First-principles data

amorphous In-Ga oxide (In:Ga = 1:1), In atom (with a share of the trapped electrons; neighbours O at 2.11, 2.20, 2.24 and 2.33 Å; nearest metal In at 2.66 Å; 3.5 Å from the defect) at interstitial H (charge -1; as a hydroxyl; nearest metals Ga at 2.3 Å, Ga at 2.6 Å, In at 2.6 Å, Ga at 2.6 Å and In at 2.7 Å); r²SCAN (remark: not checked against measurements; a learned potential made the glass; metals trap two of the electrons, and in HSE06 such forms are almost never as stable as charge +1; includes a lasting rearrangement of the glass; without the cell's charged background, about 0.2 eV higher per unit of positive charge; with the core hole its sign may differ); initial-state In 1s core-level shift (CLS) from the mean In binding energy in the defect-free film: 0.07 eV; initial-state In 1s core-level shift (CLS) from the same atom's binding energy in the pristine structure: 0.06 eV
reaction Ir(C2H4)2(acac)* → Ir(C2H4)2* + acac* on Ir(111) precovered with 11.2 Al per nm², 1.61 nm² cell, acac: acetylacetonate; harmonic transition-state theory on RPBE//rev-vdW-DF2 (remark: the surface itself rearranges; an adsorbed state may be short-lived; the search may have missed a lower arrangement of the layer; DFT didn't follow the whole path; may be too fast, as any rise to the separated fragments isn't counted); log10 k_f(200 °C) in s⁻¹: 11.0; log10 k_f(300 °C) in s⁻¹: 11.5; log10 k_f(400 °C) in s⁻¹: 11.8
ligand substitution in water (C6H4O2²⁻ + [Mo(H2O)6]³⁺ ⇌ [Mo(C6H4O2)(H2O)4]⁺ + 2 H2O), ligand, in any protonation state: catecholate; ωB97M-V/C-PCM//B3LYP-D4 with no outer waters (remark: the same calculation in ωB97M-V/SMD missed its lab check; a structure keeps a stray imaginary mode); log₁₀ K_bind (25 °C): 58.1
added Sb atom in a-Si:H (H content 10 at.%), E_F at midgap; r2SCAN+rVV10 on r2SCAN geometries (remark: not checked against measurements; a learned potential made the glass; no lower charge was tried; the cell was lower at charge 0, which isn't counted); most stable charge state: -1 e
clean NiSi(010) (Pnma setting, b the shortest axis), C atom (bonded to 3 H and N; one of 2 alike) of intact adsorbed SiH3(NMe2), coverage = 0.89/nm2; PBEsol ΔSCF on r2SCAN+rVV10 geometries (remark: not checked against measurements; the thin slab distorts; the surface is metastable, as it has a lower form); core-level C 1s binding-energy shift (relative to C bonded to 3 H and N in gaseous SiH3(NMe2), after adding the adsorbate-free surface's work function): -0.86 eV
c-In2O3, O(i)–Mo(In) complex, charge +1, C1 symmetry, local vibrational mode: the 3rd highest of 6, mostly of atoms other than the defect's O; r²SCAN; modal KE fraction (O neighbor, 2.58 Å from defect O): 0.26; modal KE fraction (O neighbor, 2.31 Å from defect O): 0.23; modal KE fraction (O neighbor, 2.50 Å from defect O): 0.16; fractional contribution of the defect's oxygen atom to the kinetic energy of the mode: 0.05; squared amplitude of the normalized mass-weighted eigenvector on a Mo atom 1.79 Å from the defect O: 0.03; modal KE fraction (O neighbor, 2.40 Å from defect O): 0.02
am-Ga2O3, 13 O atoms (those within 4 Å of the defect) at interstitial H (charge -1; as H on metal; nearest metals Ga at 1.7 Å, Ga at 1.9 Å, Ga at 2.8 Å, Ga at 3.2 Å and Ga at 3.3 Å); r²SCAN (remark: not checked against measurements; a learned potential made the glass; usually not the lowest form at this charge; without the cell's charged background, about 0.2 eV higher per unit of positive charge); initial-state contribution to the mean oxygen 1s binding-energy shift from the same atoms in the absence of the defect: -0.33 eV
an O vacancy with 2 N in place of 2 O beside it near the interface of monoclinic HfO2(001) on amorphous SiO2, 0.2 Å into the monoclinic HfO2 from interface 1; HISS (remark: one site in one model; a metastable level in HSE06; involves a charge at which two N have bonded as N2 or its anion; the defect moves or rebonds away from this site; a nearby site is lower; a lower state of another sort isn't counted; includes a wider rearrangement of the stack; the same calculation in HSE06 missed its lab check); trap level E_t(+5/+4) above E_V of monoclinic HfO2: 3.06 eV
the aqueous cleavage of the B-O bond of B(OH)2-OSi(OH)3 (a cluster model of borosilicate glass) by OH⁻, 6 further explicit waters, etchant at 1 mol/L, associative path; ωB97M-V/SMD//B3LYP-D4 (remark: this method missed its lab check; the change with temperature is unreliable); activation free energy at 80 °C (largest rise from the reactants or any earlier minimum): 41.6 kJ/mol; log10 of the reaction rate per bond in 1/s from the Eyring equation at 80 °C with 1 M etchant: 6.7
GaN, Li(i)–Mn(Ga) complex, charge +1, spin 2, about C1 symmetry, nucleus: Ga with 4 N at 1.93 to 1.99 Å, 3.06 Å from the atom with the most spin; HSE; ⁶⁹Ga quadrupole coupling constant: 13.6 MHz; asymmetry parameter η: 0.27; Voronoi spin population of the atom: 0.007 electrons; l = 0 projected spin population in the atom's PAW sphere: 0.003 electrons; N_p↑ − N_p↓ in the atom's PAW sphere: 0.004 electrons
monoclinic HfO2, W(Hf)–Sc(Hf) complex, lowest formation energy configuration for each q; r²SCAN (remark: not checked against measurements); acceptor ionization energy (0/-): 3.04 eV; pressure coefficient of ε(0/-1) − E_V: 18 meV/GPa; pressure dependence of the (0/-1) level depth below E_C, d(E_C − E_T)/dP: -12 meV/GPa
second transition state in the aqueous cleavage of the Si-Si bond of Si(OH)3-Si(OH)3 (a cluster model of silicon) by water, 3 further explicit waters, in pure water, associative path; at this point: Si-Si breaks; ωB97M-V/SMD//B3LYP-D4; Wiberg bond order (WBO) of the silicon–silicon bond to the leaving group: 0.40; intrinsic atomic orbital partial charge on the central silicon atom: 1.75 e; IAO partial charge of the leaving silicon atom: 1.06 e
Si(100)-2×1 with both atoms of every dimer capped by a single H, reaction Si-H* + SbCl3 → Si-SbCl2* + HCl (ligand exchange on a hydrogen-ended surface), 1.18 nm² surface cell; r2SCAN+rVV10; ZPE correction to the activation barrier, relative to the adsorbed state: -0.12 eV; zero-point energy correction to the transition-state energy relative to the separated reactants: -0.10 eV; zero-point correction to E_ads before reaction: 0.01 eV; ZPE correction to the reaction energy, separated reactants → separated products: -0.03 eV
polar orthorhombic Hf0.5Zr0.5O2 (space group 29) with cation-site Tm at 12.5% and compensating O vacancies on 3.12% of the O sublattice, zero stress, single Hf14Zr14Tm4O62 SQS, single domain, axis 1 ∥ long axis, axis 3 ∥ P (fluorite reference); HSE (remark: not checked against measurements); stiffness coefficient C11: 320 GPa; stiffness coefficient C22: 389 GPa; stiffness coefficient C33: 393 GPa; stiffness coefficient C23: 131 GPa; stiffness coefficient C13: 102 GPa; stiffness coefficient C12: 134 GPa
protonolysis reaction MoO(CH3O)3Cl(g) + CH3OH(g) → MoO(CH3O)4(g) + HCl(g); ωB97X-D3(BJ); r(Mo–Cl) of the reacting bond in the first reactant: 2.35 angstrom; Mo-Cl Mayer BO (reacting bond, reactant 1): 0.90; Mo partial charge in the first reactant (Hirshfeld scheme): 0.95 e; length of the hydrogen–oxygen bond that reacts in the second reactant: 0.96 angstrom; Mayer bond index for the H-O bond that reacts in the second reactant: 0.98
Y2Si2O7 in non-crystalline form, one Ar atom, at one cell's bottleneck, in a ring of 2 Y, 3 Si and 5 O atoms, centred 1.6 Å from the nearest atom of the undisturbed glass, closest contact Ar to O 2.55 Å; r2SCAN+rVV10 (remark: not checked against measurements; a learned potential made the glass; bonds of the glass change; a lower path may be missing); permeation energy barrier ΔE_perm (top of the easiest pathway through the glass, with the free gas as zero): 3.06 eV; overall diffusion barrier along the optimal minimum-energy path (MEP) through the glass, referenced to the lowest-energy site: 2.61 eV; zero-point energy correction to the permeation barrier: 0.03 eV
dissociation of adsorbed AlCl3 into adsorbed AlCl2 and Cl on CO-precovered Al/Co-terminated CoAl(110) (6.6 CO/nm²), surface cell area 0.91 nm²; harmonic transition-state theory on rev-vdW-DF2 (remark: this method missed its lab check on clean surfaces' barriers; the layer rearranges into a higher form than its reference, and a lower one may exist; the saddle has no imaginary mode on a rigid slab; may be too fast, as any rise to the separated fragments isn't counted); log10 k_f(200 °C) in s⁻¹: 0.6; log10 k_f(300 °C) in s⁻¹: 2.7; log10 k_f(400 °C) in s⁻¹: 4.1
RuCp2 adsorbed on GaAs(100)-(2×2), ending in As-S pairs, coverage 0.78 per nm², intact; ωB97M-V//r2SCAN+rVV10 (remark: not checked against measurements); adsorbate binding energy E_b (more negative = stronger binding): -0.77 eV
Si0.5Ge0.5(100)(2×1) surface with one chlorine atom bonded to each end of every dimer, N atom (bonded to 3 H, and to Si of the surface; donating 2 H bonds to Cl) of intact adsorbed NH3, coverage = 0.82/nm2; HSE06 ΔSCF on r2SCAN+rVV10 geometries (remark: one random arrangement of the alloy); N 1s binding energy (referenced to the vacuum level of the adsorbate-free surface, calibrated to one measured line): 405.66 eV
2H-MoTe2 (space group P63/mmc) with Ta replacing 4.17% of the Mo atoms (5.4×10²⁰ cm⁻³), bulk layered structure, periodically repeated neutral impurities, r2SCAN+rVV10 lattice of the pure host, spin-orbit coupling not included; TASK on r2SCAN+rVV10 geometries (remark: not checked against measurements); dopant-induced VB edge shift (host-core reference): 0.048 eV; retained spectral weight at the valence band maximum (VBM): 96 %; Ta character at the top of the valence band: 2.7 %; dopant-induced CB edge shift (host-core reference): 0.024 eV; unfolded weight at the conduction band edge E_c: 97 %; Ta character of the CBM: 0.6 %
ligand exchange [VO(H2O)5]²⁺ + C3H2O4²⁻ ⇄ [VO(C3H2O4)(H2O)3]⁰ + 2 H2O in aqueous medium, ligand, in any protonation state: malonate; PBE0-D3(BJ)/SMD//B3LYP-D4 with 12 explicit outer waters (remark: the same calculation in ωB97M-V/SMD missed its lab check; the method's mean absolute error on like measurements is 3.3 log units; a structure keeps a stray imaginary mode); log₁₀ K_bind (25 °C): 11.8
Ta(CH3O)4(NH)* → Ta(CH3OH)(CH3O)3N* on the N-terminated ε-TaN(10-11) surface; optB88-vdW//rev-vdW-DF2 (remark: this method puts whole depositions too far uphill); reaction energy with each species adsorbed separately: 0.51 eV
diffusion of the pair of substitutional C and a vacancy on Si sites along the Σ5 (310)[001] symmetric tilt grain boundary in fluorite CoSi2; GGA-PBEsol (remark: not checked against measurements; a path might leave an antisite behind; a lower path may exist); migration barrier along [1-30]: 3.29 eV
theta-Al2O3 [C2/m], Si on Al's site, on the Al site with 4 O neighbours at a mean 1.77 Å, net spin 0 μB at charge +1 and 1 μB at charge 0; r²SCAN (remark: one charge is never the lowest (negative U)); ΔQ in the one-dimensional configuration coordinate diagram (+1/0): 2.33 amu^½ Å; largest atom displacement on changing charge state, +1/0: 0.23 angstrom